Ho$_2$SiO$_4$Te (Pbcm) was studied in the study of doping limits (r2SCAN, against HSE06's band edges), where its p-type doping limit above the valence-band top equals 0.06 eV and its n-type doping limit below the conduction-band bottom equals 1.37 eV.